Calculated properties

CdVF$_6$ (Fm-3m), antiferromagnetic order between adjacent (111) planes by r2SCAN meta-GGA => net magnetization 0.00 Bohr magnetons per atom
Ca4S3 (R-3m) by r2SCAN+SOC (remark: doubtful: it includes the strain energy of another functional's geometry) => ΔE$_f$ -2.09 eV atom⁻¹
CaCuZn$_2$Se$_4$ (I-42m), ε_[110] = -1.2%, uniaxial by PET-MAD-S 1.6 (machine-learned potential) => volume 24.9 A^3/atom
Sc$_2$MnVO$_6$ (R3) by r2SCAN+rVV10 => volume 10.8 A^3/atom